DFT results

[r2SCAN+rVV10] monoclinic Ga2Ni3Sb4 in C2/m, #12: D_calc = 7.94 g cm⁻³, ΔE vs. competing phases = 39 meV atom⁻¹, crystal binding energy relative to isolated atoms = 3.79 eV/atom
[DFT-r2SCAN] orthorhombic Ir2Mn4Si in Pmmm, #47: volume = 14.5 Å3/atom
[DFT-r2SCAN] cubic IrRh4Zr in F-43m, #216: D_calc = 12.51 g cm⁻³, ΔE vs. competing phases = 338 meV atom⁻¹, crystal binding energy relative to isolated atoms = 5.93 eV/atom, total DOS at the Fermi energy = 1.41 per eV per atom
[r2SCAN+rVV10] monoclinic V2K2S5 in C2/c, #15: D_calc = 2.78 g cm⁻³, ΔE vs. competing phases = 73 meV atom⁻¹, crystal binding energy relative to isolated atoms = 4.23 eV/atom, total DOS at the Fermi energy = 0.18 per eV per atom
[DFT-r2SCAN] monoclinic Ta3C in P21/m, #11: D_calc = 15.45 g cm⁻³, ΔE vs. competing phases = 27 meV atom⁻¹, crystal binding energy relative to isolated atoms = 8.37 eV/atom, total DOS at the Fermi energy = 0.47 per eV per atom
[DFT-r2SCAN] NbWCo2 in P-1: formation enthalpy = -0.02 eV/atom
[r2SCAN+U] monoclinic CrAuCuO5 in P21/m, #11: site magnetic moment (max.) = 0.62 Bohr magnetons, saturation magnetisation μ_0M_s = 0.00 T, abs((N_↑ − N_↓)/(N_↑ + N_↓)) at EF = 0.00 %, min(E_non-FM) − EFM = -6 meV per magnetic atom
[r2SCAN+rVV10] monoclinic Mg2BiSe3F in P21/c, #14: magnetic moment per atom = 0.00 μ_B/atom